CaCdAl4 (space group F-43m); PET-OMAD-S (machine-learned potential); shear modulus (Hill average): 11.67 GPa; Young's modulus (Hill average): 32.83 GPa; elastic constant C11: 77.00 GPa; elastic constant C12: 49.07 GPa; elastic constant C44: 10.35 GPa; Poisson's ratio (Hill average): 0.406
GaRe (space group P2₁3, cubic); HSE06 (remark: doubtful: it includes the strain energy of another functional's geometry); formation energy: 0.15 eV per atom